First-principles data

According to r2SCAN, AsPd₂Rh₂Sb (P4mm, tetragonal) has a lattice parameter a of 3.946 angstrom, a c-axis length of 6.390 angstrom, a volumetric mass density of 10.27 g/cm³, an average nearest-neighbour interatomic distance of 2.475 angstrom, a shortest Pd nearest-neighbour distance of 2.455 angstrom and a maximum first-shell bond length around palladium of 2.912 angstrom.
According to SevenNet-l3i5+D3(BJ) (machine-learned potential), C₂H₃AuClN (P2₁/m, monoclinic) (2 GPa) has an average volume per atom of 12 Å^3/atom.